Simulation summary

According to harmonic transition-state theory on RPBE//rev-vdW-DF2, the bond scission of adsorbed SiCl3N(CH3)2 that gives N(CH3)2* and SiCl3* on the Si-terminated (10-12) surface of NbSi2 has a log10 of the reverse rate constant in s⁻¹ at 300 °C, per site at unit coverages of -5.8 and a common logarithm of the reaction probability per molecule striking the surface from the gas at 300 °C of -23.3.
At the DD-RSH-CAM level, a boron substitutional on tantalum in B-ditantalum pentoxide (remark: this charge state isn't settled) shows a nearest-neighbour B–O distance, charge state -2 of 1.34 Å and a displacement of B from the lattice site in charge state -2 of 1.14 Å.
According to transition-state theory on rev-vdW-DF2//r2SCAN+rVV10, the reaction HfCp(OMe)3 → C8H13HfO3* + H* (by C-H scission; HfCp(OMe)3 = (cyclopentadienyl)trimethoxohafnium) at a full inhibitor layer of acetylacetone (enol) (bound by Hacac → C5H7O2* + ½ H2; 2.5 per nm²), less one molecule per cell, on Ru (0001), bare (1.57 nm² supercell, gas pressure 10 Pa) (remark: not checked against measurements; an unconfirmed saddle; other bonds change too; with estimated vibrations) has an E_a(from adsorbed state, 250 °C) in the Arrhenius rate law of 0.58 eV, a log10 k_fwd (k_fwd in s⁻¹, adsorbed reactant) at 250 °C of 7.5, a log10 of the back-reaction rate constant in s⁻¹ at 250 °C of 10.1 and a log10 of the reaction probability per surface collision at 250 °C of -7.2.
According to ωB97M-V//ωB97X-D3(BJ), the gas-phase dissociative ionization e⁻ + Hf(NH2)2(NMe2)2 → Hf(NH2)2(NMe2) + NMe2⁺ + 2 e⁻ (remark: not checked against measurements; a ground state's spin is unsure; the ion is taken intact, though it has a lower isomer) has a thermodynamic threshold (T = 0 K) of 12.90 eV.
According to rev-vdW-DF2, Ag substituting for one Cu atom at a depth of 1.8 Å in Cu(100) has a height of the silver atom over the uppermost atoms of the pristine surface of -1.68 Å, an off-center displacement of Ag of 0.07 Å, a shortest d(Ag–Cu) of 2.59 Å, a net charge on silver (Bader partitioning) of -0.17 e and a maximum atomic displacement d_max in the host of 0.14 Å.
At the r2SCAN level, an O vacancy with added H near the interface of amorphous HfO2 on amorphous InGaZn4O7 (0.9 Å into the amorphous InGaZn4O7 from interface 2) (remark: one site in one model; the passivant doesn't stay bonded at the defect; a nearby site is lower; a lower state of another sort isn't counted; includes a wider rearrangement of the stack; not checked against measurements) shows an energy gain on capture of a free H atom (positive if bound), Fermi level at the centre of the a-InGaZn4O7 gap of 4.96 eV and a dissociation energy for release of a free H atom, E_F = E_CBM of a-InGaZn4O7 of 3.86 eV.
According to ωB97M-V//ωB97X-D3(BJ), the gas-phase ion-pair process e⁻ + TaCl4(O2CH) → TaCl4⁺ + O2CH⁻ + e⁻ (remark: not checked against measurements) has a thermodynamic threshold (T = 0 K) of 7.97 eV.
At the rev-vdW-DF2 level, CH2CC* dissociation into CHCC* and H* on the Si-terminated C49-TiSi2(021) surface (a < c < b) (remark: this method missed its lab check) shows an E_a from the adsorbed reactant of 0.92 eV.